Calculated properties

Formula & Symmetry & Theory & States at the Fermi level [per eV per atom] \\
\hline
Ta3Ru2Pt & Cmmm & DFT-r2SCAN & 0.79 \\